Simulation summary

CsBiSe2O8 (R-3) / DFT-r2SCAN / hole eff. mass (ab plane) 6.8 m0 / hole effective mass along the c axis 14 m0
indium orthoniobate (Cmcm) / DFT-r2SCAN / a-axis hole effective mass 0.81 m0 / effective hole mass parallel to b 2.1 m0 / hole effective mass along the c axis 2.6 m0
C8H18N3S3V (P2_1) / r2SCAN+rVV10 / a-axis hole effective mass 1.9 m0 / effective hole mass parallel to b 17 m0 / hole effective mass along the c axis 29 m0
PbKCsO3 (Cmcm) / DFT-r2SCAN / hole effective mass along the c axis 0.90 m0 / a-axis hole effective mass 30 m0
RuTlRbBr6 (P312) / r2SCAN+rVV10 / hole eff. mass (ab plane) 5.1 m0 / hole effective mass along the c axis 8.2 m0
RaGeF6 (R-3) / DFT-r2SCAN / hole eff. mass (ab plane) 6.6 m0 / hole effective mass along the c axis 15 m0
BeZn2Cl6 (C2/c) / r2SCAN+rVV10 / m_h at 3° to [100] 3.4 m0 / effective hole mass parallel to b 4.0 m0 / m_h at 3° to the (001) plane normal 7.1 m0
K5Fr2O2Br3 (I4/mmm) / r2SCAN+rVV10 / hole eff. mass (ab plane) 1.8 m0 / hole effective mass along the c axis 9.7 m0
C12H9ClN4O3 (Cc) / r2SCAN+rVV10 / a-axis hole effective mass 1.6 m0
NpSc2K3Te6 (C2/m) / r2SCAN+rVV10 / effective hole mass parallel to b 0.71 m0 / m_h at 2° to [100] 0.79 m0 / m_h at 2° to the (001) plane normal 6.7 m0
LiVHP2O8 (P2_1) / r2SCAN+U / effective hole mass along a direction tilted 13° from the c axis 6.6 m0 / effective hole mass parallel to b 6.7 m0 / effective mass of holes at 13° to the bc-plane normal 16 m0
triiron tetraselenide (I4_1) / DFT-r2SCAN / hole eff. mass (ab plane) 3.0 m0 / hole effective mass along the c axis 5.3 m0
CeAgNaCl6 (P-31c) / r2SCAN+rVV10 / hole eff. mass (ab plane) 15 m0 / hole effective mass along the c axis 28 m0
CrBa4As4 (P4_2/nmc) / r2SCAN+rVV10 / hole eff. mass (ab plane) 2.3 m0 / hole effective mass along the c axis 1.7 m0
TiLiCsO3 (Cmcm) / DFT-r2SCAN / hole effective mass along the c axis 1.3 m0 / effective hole mass parallel to b 8.0 m0 / a-axis hole effective mass 8.7 m0
FrCmSe2 (R-3m) / r2SCAN+rVV10 / hole eff. mass (ab plane) 0.63 m0 / hole effective mass along the c axis 8.8 m0